First-principles data

optPBE-vdW predicts that Rh3AgGa2 in P2/m has a cell volume per atom of 14.7 Å^3/atom.
DFT-PBEsol gives Cd2Sc3InO8 in R-3m a heat of formation of -2.54 eV per atom.
r2SCAN-L gives W2MoSiC4 in P3m1 a density of states within about 0.2 eV of the Fermi energy of 0.500 states/eV per atom.
DFT-PBEsol gives KAlSiO$_4$ in I$\bar{4}$, #82 ((110) biaxial strain, ε$_∥$ = +3.6%, ε$_⊥$ = 0) a strain-induced change in total energy of 15.01 meV/atom and a mean in-plane normal stress in the tension-positive convention of 4.055 GPa.